[PBE0] rhombohedral Hg4O8SrZn3 (No. 166) (remark: doubtful: it includes the strain energy of another functional's geometry): E_mix (ref. HgZnO2 and HgSrO2, both R-3m) = 59.13 meV atom⁻¹